Calculated properties

We ran DFT-r2SCAN on MnAu2 (space group Pnma) and found that its mean density of states in a window of roughly ±0.4 eV centred on EF is 0.387 states/eV per atom and its largest single-site spin moment (m_max) is 4.377 μ_B. As measured, MnAu2 (tetragonal, I4/mmm) has an ordered moment of 3.04 μB (for Mn, 290 K). We ran DFT-HSE06 on ordered BaGa₁.₅Al₀.₅ (space group Fmmm) and found that its mean density of states in a window of roughly ±0.4 eV centred on EF is 0.472 states/eV per atom. We ran HISS on a tantalum dopant on a platinum site (TaPt) (site 3 of 3) in tetragonal Pt₃Al (space group P4/mbm) (site fraction 1/24) and found that its mean density of states in a window of roughly ±0.4 eV centred on EF is 0.302 states/eV per atom. When Ag substituting for Rh in VRh2Ga (space group I4/mmm) (1 in 16) is calculated with r2SCAN+rVV10, the mean density of states in a window of roughly ±0.4 eV centred on EF is 0.611 states/eV per atom, the spin polarisation of the electronic states near the Fermi level is 41.97 % and the largest single-site spin moment (m_max) is 0.886 μ_B. When Y6BS5 (space group C2/m) is calculated with vdW-DF-cx, the mean density of states in a window of roughly ±0.4 eV centred on EF is 0.327 states/eV per atom. When PdNi6 (space group I4/mmm) is calculated with DFT-r2SCAN, the mean density of states in a window of roughly ±0.4 eV centred on EF is 1.196 states/eV per atom, the spin polarisation of the electronic states near the Fermi level is -74.08 % and the largest single-site spin moment (m_max) is 0.837 μ_B. We ran OFR2 on a neutral B-on-As antisite in B3NPAs (space group Cm) (24-atom cell) and found that its mean density of states in a window of roughly ±0.4 eV centred on EF is 0.098 states/eV per atom. When neutral niobium on the tantalum site (NbTa) (next to 6 Nb and 2 Ta) in ordered Ta₀.₁₈₇₅Nb₀.₈₁₂₅ (space group Amm2) (cell size N_atoms = 32) is calculated with DFT-PBEsol, the mean density of states in a window of roughly ±0.4 eV centred on EF is 1.401 states/eV per atom. When a gallium dopant on a cobalt site (GaCo) in MnRhCoGe (space group F4̄3m) (x_Ga = 25%) is calculated with DFT-PBEsol, the mean density of states in a window of roughly ±0.4 eV centred on EF is 0.493 states/eV per atom, the spin polarisation of the electronic states near the Fermi level is -3.80 %, the total magnetization of the cell is 19.33 μ_B and the largest single-site spin moment (m_max) is 3.391 μ_B. When Hf7C3 (space group R-3m) is calculated with r2SCAN+SOC, the mean density of states in a window of roughly ±0.4 eV centred on EF is 0.548 states/eV per atom. We ran DFT-HSE06 on Ti substituting for Zr (next to 2 Ni and 10 Si) in Zr2NiSi3 (space group Fmmm) (1 in 8) and found that its mean density of states in a window of roughly ±0.4 eV centred on EF is 0.220 states/eV per atom. We ran DFT-r2SCAN on D022 titanium trialuminide and found that its mean density of states in a window of roughly ±0.4 eV centred on EF is 0.416 states/eV per atom.